DFT results

compound & theory & remark & result \\
\hline
the gas-phase reaction SiF3(OPh) → SiF3 + OPh & ωB97M(2)//PBE0-D3(BJ) & not checked against measurements & bond dissociation enthalpy, ΔH_298 445.8 kJ/mol \\
gas-phase reaction TiCl(OH)3 → Ti(OH)3 + Cl & r2SCAN-D4//PBE0-D3(BJ) & - & bond dissociation enthalpy, ΔH_298 437.1 kJ/mol \\
gas-phase reaction GeHBr3 → GeHBr2 + Br & r2SCAN-D4//PBE0-D3(BJ) & - & bond dissociation enthalpy, ΔH_298 310.6 kJ/mol \\
gas-phase reaction Al(NMe2)2(OiPr) → Al(NMe2)2 + OiPr & ωB97M-V//PBE0-D3(BJ) & not checked against measurements & bond dissociation enthalpy, ΔH_298 495.8 kJ/mol; ΔG (298 K, 1 bar) 440 kJ/mol; ΔG (500 K, 1 bar) 399 kJ/mol; ΔG (700 K, 1 bar) 359 kJ/mol \\
gas-phase reaction PdI2 → PdI + I & PBE0-D3(BJ) & not checked against measurements & bond dissociation enthalpy, ΔH_298 168.1 kJ/mol; entropy of reaction, ΔS_rxn (T = 298 K, P = 1 bar) 116 J/(mol K) \\
gas-phase reaction Ga(vinyl)Cl2 → GaCl2 + vinyl & PBE0-D3(BJ) & not checked against measurements & bond dissociation enthalpy, ΔH_298 335.1 kJ/mol; entropy of reaction, ΔS_rxn (T = 298 K, P = 1 bar) 174 J/(mol K) \\
gas-phase reaction SnH2(OH2) → SnH2 + H2O & ωB97M(2)//PBE0-D3(BJ) & not checked against measurements & bond dissociation enthalpy, ΔH_298 49.1 kJ/mol \\
gas-phase reaction HfF4(AsH3) → HfF4 + AsH3 & PBE0-D3(BJ) & not checked against measurements & bond dissociation enthalpy, ΔH_298 29.9 kJ/mol; entropy of reaction, ΔS_rxn (T = 298 K, P = 1 bar) 123 J/(mol K) \\
gas-phase reaction TiCp2Me2 → TiCp2Me + Me & PBE0-D3(BJ) & - & bond dissociation enthalpy, ΔH_298 165.6 kJ/mol; entropy of reaction, ΔS_rxn (T = 298 K, P = 1 bar) 181 J/(mol K) \\
gas-phase reaction GeMe2Cl2 → GeMe2Cl + Cl & CCSD(T)//PBE0-D3(BJ) & - & bond dissociation enthalpy, ΔH_298 415.1 kJ/mol \\
gas-phase reaction YCp2(tBu) → YCp2 + tBu & r2SCAN-D4//PBE0-D3(BJ) & not checked against measurements & bond dissociation enthalpy, ΔH_298 215.9 kJ/mol \\
the gas-phase reaction Ti(SiH3)Cl3 → Ti(SiH3)Cl2 + Cl & ωB97M-V//PBE0-D3(BJ) & - & bond dissociation enthalpy, ΔH_298 403.3 kJ/mol; ΔG (298 K, 1 bar) 356 kJ/mol; ΔG (500 K, 1 bar) 324 kJ/mol; ΔG (700 K, 1 bar) 293 kJ/mol \\